C28H20CuN6O8S2 (space group P-1); r2SCAN+rVV10; closest N–H contact distance 1.01 Å; closest C–H contact distance 1.08 Å; closest O–N contact distance 1.23 Å; closest C–O contact distance 1.25 Å; closest C–N contact distance 1.32 Å; C–C nearest-neighbor distance 1.39 Å